Calculated properties

Crystal	Space group	Case	Method	Result
MgZnPbSnS<sub>4</sub>	P2/m, no. 10	uniaxial strain ε = +1.2% along [010]	r2SCAN	mean atomic volume 21.3 Å³ per atom
Pb<sub>4</sub>CdTe<sub>5</sub>	Immm, no. 71	-	PET-OMat-S (machine-learned potential)	bulk modulus B<sub>0</sub> 39 GPa
FePtPdNi<sub>5</sub>	P4/mmm, no. 123	-	LDA	magnetic moment 0.78 μ_B/atom
Co<sub>2</sub>AlGa<sub>2</sub>	P-3m1, no. 164	-	PBEsol	electron-phonon resistivity at 300 K 17.3 μΩ-cm
Ta<sub>10</sub>MoW	C2/m, no. 12	-	r2SCAN	density of states N(E) averaged over approximately E<sub>F</sub> ± 0.4 eV 1.087 states/eV per atom
GaAlAsBi	P3m1	-	PBEsol	mean atomic volume 27.1 Å³ per atom
half-Heusler NbIrGe	F-43m	-	PBEsol on HSE06 bands + spin-orbit coupling	300 K electron mobility averaged over x, y and z 689.6 cm² V⁻¹ s⁻¹; electron mobility along the stress direction at room temperature 689.6 cm² V⁻¹ s⁻¹; average electron mobility perpendicular to the stress at room temperature 689.6 cm² V⁻¹ s⁻¹; p-type carrier mobility at room temperature (orientational average) 119.4 cm² V⁻¹ s⁻¹; longitudinal hole mobility μ<sub>h</sub> (along the stress, T = 300 K) 119.4 cm² V⁻¹ s⁻¹; mean hole mobility transverse to the applied stress at room temperature 119.4 cm² V⁻¹ s⁻¹
Ti<sub>2</sub>Ru<sub>4</sub>IrAl<sub>3</sub>	P4mm, no. 99	-	PET-OMat-S (machine-learned potential)	E<sub>form</sub> -0.79 eV atom⁻¹